When a neutral O monovacancy (V_O) in Rb2Sn2O3 (#166) (28-site supercell, all Δμ = 0 relative to the elemental phases) is calculated with PBEsol, the E_f is 4.03 eV.

When a neutral As-on-Cr antisite (As_Cr) in CrAsTe (#198) (24-site supercell, all Δμ = 0 relative to the elemental phases) is calculated with r²SCAN+rVV10 (remark: doubtful: it includes the strain energy of another functional's geometry), the E_f is 1.53 eV.

We ran MACE-MPA-0 (machine-learned potential) on a neutral Pd monovacancy (v_Pd) (site 1 of 5) in ScVPd14 (#123) (32-site supercell, all Δμ = 0 relative to the elemental phases) and found that its E_f is 1.26 eV.

When a neutral Ir monovacancy (V_Ir) in NaIrS2 (#164) (36-site supercell, all Δμ = 0 relative to the elemental phases) is calculated with PET-OMat-S (machine-learned potential), the E_f is 2.31 eV.

When neutral H in an interstitial position (H_i) in LaYFe2CGe2 (#8) (28-site supercell, all Δμ = 0 relative to the elemental phases) is calculated with HSE06 (remark: doubtful: it includes the strain energy of another functional's geometry), the E_f is -0.11 eV.

When neutral O in an interstitial position (O_i) in CaSb3 (#12) (32-atom cell, Sb-rich growth conditions) is calculated with LDA (remark: doubtful: it includes the strain energy of another functional's geometry), the E_f is -3.10 eV.

We ran LDA on a neutral Ru-on-La antisite (Ru_La) in SrLaRu2Si2 (#99) (24-site supercell, all Δμ = 0 relative to the elemental phases) (remark: doubtful: it includes the strain energy of another functional's geometry) and found that its E_f is 4.40 eV.

We ran LDA on the neutral Al self-interstitial (Al_i) in Y2NiAl8 (#123) (33-site supercell, all Δμ = 0 relative to the elemental phases) (remark: doubtful: it includes the strain energy of another functional's geometry) and found that its E_f is 0.93 eV.

We ran LDA on a neutral Cs monovacancy (V_Cs) in CsLiMgS2 (#12) (30-site supercell, all Δμ = 0 relative to the elemental phases) (remark: doubtful: it includes the strain energy of another functional's geometry) and found that its E_f is 3.87 eV.

When the neutral La self-interstitial (La_i) in La2YNi (#62) (32-site supercell, all Δμ = 0 relative to the elemental phases) is calculated with HSE06 (remark: doubtful: it includes the strain energy of another functional's geometry), the E_f is 2.81 eV.

We ran HSE06 on a neutral Zn monovacancy (V_Zn) (13-fold site) in HfPdZn4 (#123) (24-site supercell, all Δμ = 0 relative to the elemental phases) (remark: doubtful: it includes the strain energy of another functional's geometry) and found that its E_f is 1.34 eV.

When a neutral In monovacancy (V_In) in Y2IrIn (#123) (32-site supercell, all Δμ = 0 relative to the elemental phases) is calculated with PET-OMAD-S (machine-learned potential), the E_f is 1.64 eV.